Simulation summary

Formula & System & Method & Remark & Mean F-Si ICOHP (added F bonded to 1 Si) [eV] & Mean F-Si bond order ICOBI (added F bonded to 1 Si) \\
\hline
4H-SiC(0001), with one H on each top Si atom, after replacing 9.2 H per nm² by F & periodic surface cell, 0.98 nm² in area & r2SCAN+rVV10 & a rebuilt layer, which a real surface needn't reach; from a provisional projection; on the hexagonally stacked one of this polytype's two terraces & -8.94 & 0.68 \\
H-terminated Si(110) surface, one H atop each top Si atom, after F substitution of 2.4 H nm⁻² & periodic surface cell, 1.25 nm² in area & r2SCAN+rVV10 & from a provisional projection & -7.87 & 0.64 \\
β-Si3N4(0001) with 6.0 NH2 and 6.0 NH per nm², after replacing 4.0 NH2 per nm² by F & 1.50 nm² cell & r2SCAN+rVV10 & from a provisional projection & -8.66 & 0.64 \\
α-SiO$_{2}$(0001) (quartz, bare siloxane termination + 7.0 adsorbed HF per nm²) & periodic surface cell, 1.44 nm² in area & r2SCAN+rVV10 & a rebuilt layer, which a real surface needn't reach; from a provisional projection & -8.98 & 0.66 \\